Calculated properties

compound  case  theory  result
β-Si₃N₄ (0001) face with 6.0 Cl/nm² plus 6.0 NH/nm²  recoil ejection of SiCl from the surface, kick along the outward normal to the group SiCl as a whole, which has 3 Si-N bonds to the surface and whose Si lies 1.80 Å below the highest atom, 1.50 nm² cell at 0 K, one trajectory after a recoil of 33.22 eV, the departing fragment being the kicked atoms with any ligands that hung on them, less any that have broken away  r2SCAN molecular dynamics  elevation gain of the departing fragment at 5.39 fs 0.53 angstrom; elevation gain of the departing fragment at 10.87 fs 1.04 angstrom; elevation gain of the departing fragment at 16.49 fs 1.53 angstrom; elevation gain of the departing fragment at 23.2 fs 2.06 angstrom; elevation gain of the departing fragment at 29.08 fs 2.51 angstrom; elevation gain of the departing fragment at 36.12 fs 3.02 angstrom
reconstructed clean m-HfO₂(001) surface, subsequently with O exchanged for 2 F (0.9 per nm²)  recoil ejection of HfF from the surface, kick along the outward normal to the group HfF as a whole with ligands that it shared with its neighbours, which has 5 Hf-O and 1 F-Hf bonds to the surface and whose Hf lies 1.20 Å below the highest atom, 1.06 nm² cell at 0 K, one trajectory after a recoil of 18.98 eV, the departing fragment being the kicked atoms with any ligands that hung on them, less any that have broken away  r2SCAN molecular dynamics  elevation gain of the departing fragment at 120.42 fs 3.52 angstrom; elevation gain of the departing fragment at 151.15 fs 4.03 angstrom; elevation gain of the departing fragment at 185.5 fs 4.53 angstrom; elevation gain of the departing fragment at 226.62 fs 5.00 angstrom; elevation gain of the departing fragment at 271.46 fs 5.53 angstrom